DFT results

* rock-salt MgO, vacancy-vacancy pair (V_{O}–V_{O}), charge +1, spin 1/2, about D2h symmetry, nucleus: Mg with 4 O at 2.05 to 2.11 Å, 3.03 Å from the atom with the most spin, mean of 2 alike: DD-PBE0 on HSE06 geometries (remark: the isotropic part lacks core polarization) ²⁵Mg isotropic hyperfine coupling constant 17.5 MHz, dipolar hyperfine constant b(²⁵Mg) with A∥ = a + 2b -1.53 MHz
* alpha-quartz SiO2, Mg-N pair (Mg_{Si}–N_{O}), charge +2, spin 1/2, about C1 symmetry, nucleus: Mg with 4 O at 1.82 to 2.14 Å, part of the defect, 2.88 Å from the atom with the most spin: HSE06 hybrid DFT (remark: the isotropic part lacks core polarization) ²⁵Mg isotropic hyperfine coupling constant -2.73 MHz, dipolar hyperfine constant b(²⁵Mg) with A∥ = a + 2b -0.31 MHz